{"compound": "Mo3S5Se", "space_group": "Cm", "method": "GFN1-xTB (tight binding)", "remark": "doubtful: it relaxed to a cell whose proportions differ from the given one's by over 8%", "hole effective mass (harmonic mean over directions) [m_0]": 1.074, "Hill shear modulus [GPa]": 26.64, "isotropic Young's modulus in the Voigt–Reuss–Hill (VRH) scheme [GPa]": 68.27, "Γ-point frequency of the computational cell's topmost phonon branch [cm-1]": 390.9, "alloy formation enthalpy from the R3m parent compounds MoSe2 and MoS2 [meV/atom]": -13.22}
{"compound": "BN", "space_group": "P-6m2", "system": "sheet, 2 layers", "method": "rev-vdW-DF2", "hole effective mass (harmonic mean over directions) [m_0]": 1.313}
{"compound": "KO3RbSn2", "space_group": "R-3m", "method": "r2SCAN+D3(BJ)", "hole effective mass (harmonic mean over directions) [m_0]": 0.195}
{"compound": "GeSb2Se2Te2", "space_group": "R3m", "method": "rVV10", "hole effective mass (harmonic mean over directions) [m_0]": 0.173, "Hill shear modulus [GPa]": 22.00, "isotropic Young's modulus in the Voigt–Reuss–Hill (VRH) scheme [GPa]": 55.45, "elastic constant C11 [GPa]": 77.60, "elastic constant C12 [GPa]": 23.56}
{"compound": "Pb6S3SeTe2", "space_group": "P2/m", "method": "DFT (LDA)", "remark": "doubtful: the gap is so narrow that the bands may be inverted", "hole effective mass (harmonic mean over directions) [m_0]": 0.116}
{"compound": "ordered InAl0.25Ga0.75O3", "space_group": "R3", "method": "PBE+D3", "hole effective mass (harmonic mean over directions) [m_0]": 2.965}
{"compound": "PtS4Sn", "space_group": "C2/m", "method": "vdW-DF", "hole effective mass (harmonic mean over directions) [m_0]": 0.640, "Hill shear modulus [GPa]": 19.46, "isotropic Young's modulus in the Voigt–Reuss–Hill (VRH) scheme [GPa]": 48.48, "ν_VRH": 0.246}
{"compound": "SSbScTe2", "space_group": "Cm", "system": "isolated sheet, 1 layer thick", "method": "PBE+D3(BJ)", "hole effective mass (harmonic mean over directions) [m_0]": 0.479}
{"compound": "Bi2Te3", "space_group": "R-3m", "system": "isolated sheet, 2 monolayers", "method": "PBE+D3(BJ)", "hole effective mass (harmonic mean over directions) [m_0]": 0.282}
{"compound": "BiSbSe2Te", "space_group": "R3m", "method": "WC", "remark": "doubtful: the gap is so narrow that the bands may be inverted", "hole effective mass (harmonic mean over directions) [m_0]": 0.121}
{"compound": "t-HfO2", "method": "DFT-PBE", "remark": "doubtful", "hole effective mass (harmonic mean over directions) [m_0]": 1.279}
{"compound": "HfGeO4", "space_group": "Cmmm", "method": "PBE+U", "hole effective mass (harmonic mean over directions) [m_0]": 1.773}
{"compound": "Cd2O6SnTi", "space_group": "R3", "method": "DFT-PBEsol", "hole effective mass (harmonic mean over directions) [m_0]": 1.245, "Hill shear modulus [GPa]": 47.06, "isotropic Young's modulus in the Voigt–Reuss–Hill (VRH) scheme [GPa]": 128.0, "Γ-point frequency of the computational cell's topmost phonon branch [cm-1]": 636.3, "alloy formation enthalpy from the R-3 parent compounds CdTiO3 and CdSnO3 [meV/atom]": 26.93, "ν_VRH": 0.360}
{"compound": "ScCl3", "space_group": "R-3", "method": "GLLB-SC", "hole effective mass (harmonic mean over directions) [m_0]": 1.624}
{"compound": "ZnSiN2", "space_group": "R3m", "method": "DFT-PBE", "hole effective mass (harmonic mean over directions) [m_0]": 0.533, "Hill shear modulus [GPa]": 90.22, "isotropic Young's modulus in the Voigt–Reuss–Hill (VRH) scheme [GPa]": 229.5, "elastic constant C11 [GPa]": 312.6, "elastic constant C12 [GPa]": 110.1}
{"compound": "ordered MoS1.5Te0.5", "system": "isolated sheet", "method": "DFT-PBEsol", "hole effective mass (harmonic mean over directions) [m_0]": 1.832}